Calculated properties

At the r2SCAN+rVV10 level, the reaction Zr(NMe2)4 → Zr(NMe2)3* + NMe2* (Zr(NMe2)4 = tetrakis(dimethylamido)zirconium) at a full inhibitor layer of (dimethylamino)trimethylsilane (bound by SiMe3(NMe2) → SiC5H14N* + ½ H2; 2.0 per nm²) on bare W(110) (1.48 nm² cell) (remark: other bonds change too; the inhibitors move aside, over an unknown barrier) shows a Bader charge of the reacting W atom at the transition state of 0.46 e, a Bader charge of the reacting Zr atom at the transition state of 2.27 e and a Bader charge of the reacting N atom at the transition state of -1.23 e.